DFT results

crystal	case	method	remark	result
(111) surface of germanium with one H atop every top-layer Ge atom	etch step (*Ge)GeF3 + H(g) → *Ge• + GeHF3(g) (H• breaking the last Ge-Ge back bond), 1.25 nm² slab cell	HSE06-D3(BJ)//r2SCAN+rVV10	this method missed its lab check on barriers; no saddle was found; semilocal DFT tends to lower or remove radicals' barriers	overall barrier height with desorption, max(E_j − E_i) for state j after state i 0.33 eV
inward B diffusion at the C54 TiSi2(131) surface with Si/Ti termination	axes a < b < c, 1.4 B atoms/nm², from its most stable site up to 2.15 Å deep to that 2.15 to 4.3 Å deep	r2SCAN+rVV10 on rescaled rev-vdW-DF2 geometries	not checked against measurements; the saddle leads to a state with a displaced host atom	E_a (overall, without ZPE) 1.25 eV
hydroxylated α-Al2O3(0001) slab carrying 15.3 bridging OH groups per square nanometre	reaction O-H* + In(acac)3 → O-In(acac)2* + Hacac (first ligand exchange), A_cell = 1.37 nm²	r2SCAN+rVV10	this method missed its lab check on barriers; a higher saddle may lie on the way	overall kinetic barrier (largest E_later − E_earlier over all pairs of states, counting desorption) 1.45 eV
hydroxylated m-ZrO2 (-111) surface, bridging OH density 4.5 nm⁻²	etch step *Zr + *OH + HI(g) → *Zr-I + H2O(g) (HI turning OH into H2O), 1.33 nm² slab cell	r2SCAN+rVV10	not checked against measurements; a higher saddle may lie on the way; no saddle was found; the barrier from the intact adsorbed state is unknown	overall barrier height with desorption, max(E_j − E_i) for state j after state i 0.89 eV
H migration toward the Si/Ti-terminated (0001) face of Ti5Si3 from just beneath it	most weakly bound atom of a 10.4 atoms/nm² H adlayer (5 per cell), the rest remaining adsorbed, from its most stable site at a depth of 2.15–4.3 Å to its most stable subsurface site within 2.15 Å of the surface	r2SCAN+rVV10 on rescaled rev-vdW-DF2 geometries	not checked against measurements; the slab may have a lower magnetic state	E_a (overall, without ZPE) 0.40 eV
hydroxylated m-HfO2(-111) (2.3 terminal OH nm⁻², 2.3 bridging OH nm⁻²)	reaction O-H* + O-Hf(OMe)3* → (O)2Hf(OMe)2* + MeOH (later ligand exchange; following O-H* + Hf(OMe)4 → O-Hf(OMe)3* + MeOH; the grafted Hf is bonded to two O of the surface), in-plane supercell area 1.31 nm²	ωB97M-V//r2SCAN+rVV10	r2SCAN+rVV10 missed its lab check on barriers; the path ends above the lowest product, and the step's own rise may be far lower	overall kinetic barrier for reaction and desorption (largest cumulative climb between any state and a later one) 3.71 eV
outward diffusion of C at the TiN(100) surface	C coverage 1.4 nm⁻², lowest-energy subsurface site (depth ≤ 2.15 Å) → lowest-energy adsorption site	BEEF-vdW on rescaled rev-vdW-DF2 geometries	not checked against measurements; a host atom moved far off its site	E_a (overall, without ZPE) 0.85 eV
amorphous SiO2 with 2.1 OSiMe3 and 2.1 OH per nm²	etch step (*O)3Si(OH) + HF(g) + NH3(g) → (*O)2SiF(OH) + *OH + NH3(g) (HF breaking the Si-O back bond, with NH3 as the proton's relay), at the Si that starts bonded to O at 1.60, O at 1.61, O at 1.62 and O at 1.65 Å, whose 1.61 Å bond breaks, 1.45 nm² cell	rev-vdW-DF2//r2SCAN+rVV10	r2SCAN+rVV10 missed its lab check on barriers; a better way to the gas may need less; a lower path may exist; a proton is already shared or passed in the adsorbed state; one patch of a glass that a learned potential made; one site of one small amorphous model	overall barrier height (greatest energy of any state above any preceding one, desorption steps included) 2.24 eV
N in-diffusion at Si-terminated IrSi(011)	axis convention b < a < c, the least-bound N of an adlayer with θ(N) = 5.1 nm⁻² (4 per cell), other N atoms remaining on the surface, hop from the preferred adsorption site to the preferred site 0–2.15 Å deep	rev-vdW-DF2	not checked against measurements; the layer reconstructs the surface, and other reconstructions may be lower; metastable, as a structure with two adatoms bonded lies lower; a whole plane shifted sideways, so it may depend on the slab's size; the saddle leads to a state with another adatom moved	E_a (overall, without ZPE) 2.37 eV; zero-point energy correction to the barrier -0.01 eV; frequency prefactor evaluated at 300 °C 6.9e+12 s⁻¹
F out-diffusion at the Mo(111) surface	most weakly bound atom of a 9.7 atoms/nm² F adlayer (5 per cell), the rest remaining adsorbed, from its most stable site at a depth of 2.15–4.3 Å to its most stable subsurface site within 2.15 Å of the surface	BEEF-vdW on rescaled rev-vdW-DF2 geometries	not checked against measurements; metastable, as a structure with another adatom moved lies lower	E_a (overall, without ZPE) 0.23 eV
GaF3(01-12), fivefold site	ligand transfer F* + Al(C2H5)3 → C2H5* + AlF(C2H5)2, which hands C2H5 to a top Ga atom (originally bonded to 5 F), 2.01 nm² slab cell	HSE06-D3(BJ)//r2SCAN+rVV10	r2SCAN+rVV10 missed its lab check on barriers; a lower path may exist; a more strongly bound state lies off this path	overall barrier height with desorption, max(E_j − E_i) for state j after state i 2.03 eV
inward F diffusion step at the NiSi(111) surface terminated by Ni and Si	lattice setting b < a < c, most weakly held atom of the F overlayer at 5.2 × 10¹⁴ atoms/cm² (4 per cell), the remaining atoms left on the surface, initial state the most stable site at depth ≤ 2.15 Å, final state the most stable site at depth 2.15–4.3 Å	BEEF-vdW on rescaled rev-vdW-DF2 geometries	not checked against measurements; metastable, as a structure with another adatom moved lies lower	E_a (overall, without ZPE) 0.49 eV
S in-diffusion at Al-terminated Al3Ta(110)	1.4 S per nm², inward diffusion, most stable site on the surface to most stable site at 2.15–5 Å depth	rev-vdW-DF2	not checked against measurements; the saddle leads to a state with a displaced host atom	E_a (overall, without ZPE) 6.00 eV; zero-point energy correction to the barrier -0.01 eV; frequency prefactor evaluated at 300 °C 3.3e+12 s⁻¹
clean (100) facet of MgO	etch step *Mg + *OH + HBr(g) → *Mg-Br + H2O(g) (HBr turning OH into H2O; once the site has reacted with 1 HBr), A_cell = 1.41 nm²	RPBE//r2SCAN+rVV10	not checked against measurements; a barrierless path may exist; a higher saddle may lie on the way; includes a rearrangement after desorption	overall barrier height (greatest energy of any state above any preceding one, desorption steps included) 0.95 eV